DFT results

Q: What does DFT-r2SCAN give for Hf2NbAu (P4/mmm)?
A: The interband ε2 (0.5 eV) is 57, the interband ε2 (0.75 eV) is 42, the interband ε2 (1 eV) is 42, the interband ε2 (1.25 eV) is 26, the interband ε2 (1.5 eV) is 18 and the interband ε2 (2 eV) is 18.

Q: What does DFT-r2SCAN give for Mg5Zn3In3 (P1)?
A: The electrons per atom (filled shells, Zn 3d) is 10, the band centre from the Fermi level (filled shells, Zn 3d) is -7.62 eV, the electrons per atom (filled shells, In 5s) is 1.6, the band centre from the Fermi level (filled shells, In 5s) is -5.46 eV, the electrons per atom (filled shells, In 5p) is 3.1 and the band centre from the Fermi level (filled shells, In 5p) is -2.94 eV.

Q: What does DFT-r2SCAN give for Ho2Cu2In (P4/mbm)?
A: The field gradient Vzz (Cu) is 4.53 ×10²¹ V/m², the field gradient's asymmetry (Cu) is 0.76, the quadrupole coupling size (Cu) is 24.1 MHz, the highest NQR line (Cu) is 13.2 MHz, the field gradient Vzz (In) is 9.98 ×10²¹ V/m² and the field gradient's asymmetry (In) is 0.00.

Q: What does DFT-r2SCAN give for AcSc(BO3)2 (R-3)?
A: The gap slope with pressure is 32.7 meV/GPa, the theoretical gap slope with log volume is -4.11 eV, the theoretical least direct gap slope with log volume is -4.51 eV and the hydrostatic bulk modulus is 126 GPa.

Task: estimate the DFT-HSE06 result for RuOF (P42/m).
Answer: theoretical least direct gap 1.78 eV

Q: What does r2SCAN+rVV10 give for NaPbAs (P63mc)?
A: The energy above hull is 0.0 meV/atom, the cohesive energy is 2.80 eV/atom, the density is 6.05 g/cm³ and the formation energy with spin-orbit coupling is -0.346 eV/atom.

Task: estimate the DFT-r2SCAN result for YRhPt2 (P4/mmm).
Answer: width of hyperbolic range 0.00 eV and mean interband ε2 from 800 to 2500 nm 31

Q: What does DFT-r2SCAN give for manganese selenogallate (I-42m)?
A: The distance to the next valence band of its spin is 0.00 eV.

Task: estimate the r2SCAN+rVV10 result for C12H12BN8Tl (P-1).
Answer: formation energy -0.09 eV per atom

Q: What does DFT-r2SCAN give for Ca2InTaO6 (C2/m)?
A: The bulk over shear modulus is 2.13, the longitudinal sound speed is 6.64 km/s, the transverse sound speed is 3.57 km/s, the mean sound speed is 3.98 km/s, the Debye temperature is 509 K and the minimum lattice thermal conductivity is 1.4 W/(m K).

Q: What does DFT-r2SCAN give for CsPaIrO6 (Imma)?
A: The formation energy is -2.15 eV per atom.

Q: What does DFT-r2SCAN give for SrTaRuAs2 (I-4m2)?
A: The states at Fermi level with spin-orbit coupling is 0.50 per eV per atom.